Calculated properties

bare Mo(110), surface Mo atom (bonded to 10 Mo, and to C of the adsorbate; level with the adsorbate-free surface's top heavy atom; one of 2 alike) beside intact adsorbed NiCp2, coverage 0.89 per nm² by RPBE ΔSCF on r²SCAN+rVV10 geometries (remark: its lab check passed, but had no case like this; partly dissociated, with a bond stretched by over 18%; at best metastable, as a reacted form is lower) → Mo 3d5/2 binding energy (referenced to the Fermi level, calibrated to one measured line) 227.71 eV, Mo 3d5/2 core-level shift with respect to the substrate line -0.19 eV